First-principles data

Compound & Space group & Case & Functional & Remark & Result \\
\hline
CrPdP & P-62m & spins parallel & OFR2 & - & net magnetization 1.04 μ_B/atom \\
NaScSe2 & P3m1 & on the lattice of CuScSe2 & DFT (PBEsol) & doubtful & average electron effective mass 0.97 m₀ \\